First-principles data

* Sc15In16AsO48 [R3]: r2SCANh net moment 0.0 μB/atom